At the r2SCAN level, Ti at the Σ3 (111)[1-10] symmetric tilt grain boundary in bcc Mo (1.45 at/nm² of solute) (remark: this method missed its lab check; the solute's site lies off the boundary plane) shows a minimum segregation energy over all sites, relative to the most stable bulk Mo site (negative if bound) of 0.12 eV.